{"formula": "ZnZr2", "sg": "#139", "case": "neutral N at an interstitial site (N_i), 27-atom cell, Zn-rich", "xc": "LDA", "formation enthalpy [eV]": -3.60}
{"formula": "Al5PAs3Sb", "sg": "#44", "xc": "HSE06", "calculated maximum gap around the Fermi energy [eV]": 1.772, "calculated HOMO-LUMO gap [eV]": 1.772}